DFT results

Task: estimate the r2SCAN+U result for a substitutionally disordered alloy of BaCo0.75Mg0.25F4 (Cc).
Answer: mean nearest neighbour distances (Co–F) 2.05 Å and mean nearest neighbour distances (Mg–F) 2.00 Å